Simulation summary

r2SCAN run on Cl2Fe2O4Sr3 (space group I4/mmm, No. 139) finished: elongation of the equilibrium shape = 1, flatness of the equilibrium shape = 4.75, share of the equilibrium shape on its main form of face = 71 %, mean surface energy of the equilibrium shape = 0.32 J/m², formation energy of a 5 nm particle = -2.352 eV per atom, sphericity of the equilibrium shape = 0.63